Formula  Case  Method  Remark  Result
AlSb:Sn (F-43m, N_Sn = 5.4×10²⁰ cm⁻³, 3.12% of Al sites)  periodic dopant array, charge state q = 0, cell fixed to the undoped r2SCAN+rVV10 lattice, no SOC  HSE06 on r2SCAN geometries  not checked against measurements  calculated mean energy of the majority-spin in-gap impurity band above the valence band maximum 1.45 eV; calculated offset from the valence band maximum to the bottom of the majority-spin in-gap dopant band 1.08 eV; calculated highest energy of the dopant-induced gap band in the majority spin channel with respect to the VBM 1.52 eV; filling fraction of the dopant-induced majority-spin band in the gap 100 %; Sn site-projected character of the majority-spin impurity band (IB) within the bandgap 22 %; projection of the spin-up (majority) in-gap impurity band onto the atoms adjacent to Sn 47 %
heavily lead-doped InP (F-43m, 1.2×10²¹ dopant atoms/cm³ on 6.25% of the indium sites)  periodic dopant array, charge state q = 0, cell fixed to the undoped r2SCAN+rVV10 lattice, no SOC  HSE06 on r2SCAN geometries  not checked against measurements; its carriers are neither clearly free nor bound  calculated mean energy of the majority-spin in-gap impurity band above the valence band maximum 1.14 eV; calculated offset from the valence band maximum to the bottom of the majority-spin in-gap dopant band 0.71 eV; calculated highest energy of the dopant-induced gap band in the majority spin channel with respect to the VBM 1.21 eV; filling fraction of the dopant-induced majority-spin band in the gap 100 %; Pb site-projected character of the majority-spin impurity band (IB) within the bandgap 28 %; projection of the spin-up (majority) in-gap impurity band onto the atoms adjacent to Pb 49 %
AlSb (F-43m) with Sn on 6.25% of the Al sites (1.1×10²¹ cm⁻³)  periodic array of neutral dopants, at the undoped r2SCAN+rVV10 lattice, no spin-orbit coupling  LAK on r2SCAN geometries  not checked against measurements; its carriers are neither clearly free nor bound  calculated mean energy of the majority-spin in-gap impurity band above the valence band maximum 1.45 eV; calculated offset from the valence band maximum to the bottom of the majority-spin in-gap dopant band 1.05 eV; calculated highest energy of the dopant-induced gap band in the majority spin channel with respect to the VBM 1.58 eV; filling fraction of the dopant-induced majority-spin band in the gap 88 %; Sn site-projected character of the majority-spin impurity band (IB) within the bandgap 21 %; projection of the spin-up (majority) in-gap impurity band onto the atoms adjacent to Sn 49 %